Calculated properties

| Compound | Symmetry | Case | Functional | Result |
|---|---|---|---|---|
| Cs₂Te₃ | Cmc2₁ | - | HSE06 + SOC | undoped conductivity over relaxation time (600 K) 0.00043 ×10¹⁸ per Ω m s; undoped conductivity over relaxation time (900 K) 0.023 ×10¹⁸ per Ω m s |
| Sr2CaWO6 | Fm-3m | holes | r2SCAN + SOC | Seebeck coefficient at 300 K (doping 1e+18 per cm³) 744 μV/K; Seebeck coefficient at 300 K (doping 1e+19 per cm³) 546 μV/K; Seebeck coefficient at 300 K (doping 1e+20 per cm³) 350 μV/K; Seebeck coefficient at 300 K (doping 1e+21 per cm³) 167 μV/K |
| DyMgIn | P-62m | - | r2SCAN meta-GGA | resistivity rise at 300 K 0.35 % per K; resistivity at 77 K 7.1 μΩ cm; resistivity of 8nm wire along best of three axes at 300 K 47 μΩ cm; current weighted mean free path at 300 K 23 nm; Drude lifetime at 300 K 42 fs; electronic thermal conductivity by Wiedemann Franz at 300 K 20 W/(m K) |
| Sm₂NiMnO₆ | P2₁/c | - | r2SCAN+U | rms displacement at 298 K (Mn, a) 0.054 Å; rms displacement at 298 K (Mn, b) 0.054 Å; rms displacement at 298 K (Mn, c) 0.053 Å; rms displacement at 298 K (O, a) 0.074 Å; rms displacement at 298 K (O, b) 0.075 Å; rms displacement at 298 K (O, c) 0.074 Å |